DFT results

- Cu (space group Fm-3m), cleavage through a sheet of Mg on Cu sites in the (100) plane, 3.92 Mg per nm² or 1 per 4 primitive cells of the plane, neutral cell, cut between atomic planes 1.79 Å apart: PBEsol on rescaled r²SCAN geometries (remark: not checked against measurements) change in unrelaxed cleavage energy per Mg atom with respect to the pristine crystal -0.46 eV, peak cohesive stress in unrelaxed cleavage, approximated by the stress at r2SCAN's peak-stress opening 22.2 GPa, relative shift of the maximum traction from the pure-crystal value, estimated at the opening of maximum traction in r2SCAN -11.2 %